We ran rev-vdW-DF2 on an ordered monolayer of the phosphonic acid C12H27O3P (R-PO(OH)2 → RPO3H* + ½ H2, R = dodecyl) on bare Mo(110) substrate (molecular coverage 4.09 nm⁻², 2 per periodic cell) (remark: this kind of calculation missed its lab check; such tilts were far too large) and found that its mean chain tilt from the substrate normal is 43 degrees. We ran rev-vdW-DF2 on an ordered monolayer of the phosphonic acid C12H27O3P (R-PO(OH)2 → RPO3* + H2, R = dodecyl) on clean TiN(100) (molecular coverage 4.48 nm⁻², 2 per periodic cell) (remark: this kind of calculation missed its lab check; such tilts were far too large) and found that its mean chain tilt from the substrate normal is 38 degrees. We ran rev-vdW-DF2 on an ordered monolayer of the phosphonic acid C6H7O3P (R-PO(OH)2 → RPO3H* + ½ H2, R = phenyl) on bare Cu(100) substrate (molecular coverage 3.94 nm⁻², 2 per periodic cell) (remark: this kind of calculation missed its lab check; such tilts were far too large) and found that its mean chain tilt from the substrate normal is 16 degrees. We ran rev-vdW-DF2 on an ordered monolayer of the alkene C14H28 (Si-H* + R-CH=CH2 → Si-CH2CH2R*, R = dodecyl) on H-passivated Si(111) surface with one H per top-layer Si (molecular coverage 3.91 nm⁻², 2 per periodic cell) (remark: this kind of calculation missed its lab check; such tilts were far too large) and found that its mean chain tilt from the substrate normal is 50 degrees. When an ordered monolayer of the aminosilane C10H17NSi (O-H* + R-SiMe2(NMe2) → O-SiMe2R* + HNMe2, R = phenyl) on hydroxylated (0001) surface of α-quartz SiO$_2$ (geminal silanols, 9.7 OH/nm²) (molecular coverage 1.95 nm⁻², 2 per periodic cell) is calculated with rev-vdW-DF2 (remark: this kind of calculation missed its lab check; such tilts were far too large), the mean chain tilt from the substrate normal is 59.5 degrees. We ran rev-vdW-DF2 on an ordered monolayer of the phosphonic acid C8H19O3P (R-PO(OH)2 → RPO3H* + ½ H2, R = octyl) on bare Ir(111) substrate (molecular coverage 4.49 nm⁻², 2 per periodic cell) (remark: this kind of calculation missed its lab check; such tilts were far too large) and found that its mean chain tilt from the substrate normal is 33 degrees. We ran rev-vdW-DF2 on an ordered monolayer of the alcohol C12H26O (R-OH → RO* + H*, R = dodecyl, H* on a surface anion) on pristine α-Al$_2$O$_3$(0001) (molecular coverage 3.41 nm⁻², 2 per periodic cell) (remark: this kind of calculation missed its lab check; such tilts were far too large) and found that its mean chain tilt from the substrate normal is 54.5 degrees. When an ordered monolayer of the alcohol C4H10O (R-OH → RO* + H*, R = butyl, H* on a surface anion) on clean (001) surface of monoclinic HfO$_2$ (molecular coverage 2.53 nm⁻², 2 per periodic cell) is calculated with rev-vdW-DF2 (remark: this kind of calculation missed its lab check; such tilts were far too large), the mean chain tilt from the substrate normal is 50.5 degrees. When an ordered monolayer of the alcohol C10H5F17O (R-OH → RO* + H*, R = 1H,1H,2H,2H-perfluorodecyl, H* on a surface anion) on bare monoclinic WO3(001) (3.69 molecules per nm², 2 per cell) is calculated with rev-vdW-DF2 (remark: this kind of calculation missed its lab check; such tilts were far too large; protons moved, so the layer isn't quite the equation's product), the mean chain tilt from the substrate normal is 20 degrees.